Simulation summary

Compound  Symmetry  Case  Theory  Remark  Principal ⁹¹Zr hyperfine value (smallest in size) [MHz]  Principal ⁹¹Zr hyperfine value (middle in size) [MHz]  Principal ⁹¹Zr hyperfine value (largest in size) [MHz]
monoclinic ZrO2  P21/c  Mg on Zr's site next to Ta on Zr's site, charge 0, spin 1/2, about C1 symmetry, nucleus: Zr with 7 O at 2.06 to 2.26 Å, 2.26 Å from the atom with the most spin  hybrid DFT (HSE06)  this charge is never the stable one; the isotropic part is numerically unsure by about 3 MHz; the isotropic part lacks core polarization  9.17  9.83  10.8